* layer of adsorbed NH on silicon-terminated NiSi₂ (111), supercell area of 1.15 nm²: r²SCAN+rVV10//rev-vdW-DF2 (remark: not checked against measurements; lies above a mixture of thinner and denser layers in rev-vdW-DF2) mean formation energy per adsorbate (3.5 per nm², against NH3(g) and H2(g)) 0.36 eV
* surface-bound CN on the Al-terminated (001) plane of theta-phase CuAl₂, supercell area of 1.46 nm²: rev-vdW-DF2 (remark: not checked against measurements; the surface itself rearranges) mean formation energy per adsorbate (4.1 per nm², against CH4(g), NH3(g) and H2(g)) 2.20 eV, mean formation energy per adsorbate (6.8 per nm², against CH4(g), NH3(g) and H2(g)) 2.27 eV